DFT results

DD-PBE0 on HSE06 geometries run on HfO2 [Pca21], interstitial H next to interstitial H, charge +1, spin 1/2, about C1 symmetry, nucleus: O with 1 H at 1.04 Å and 3 Hf at 2.11 to 2.32 Å, 1.04 Å from the atom with the most spin (remark: this charge is never the stable one; the electron may be partly the host's own) finished: ¹⁷O A_iso = -108 MHz, A_dip(¹⁷O) (A∥ = A_iso + 2A_dip) = -15.6 MHz, nuclear quadrupole coupling constant of ¹⁷O = -5.44 MHz, net unpaired spin inside the atomic Voronoi polyhedron = 0.098 electrons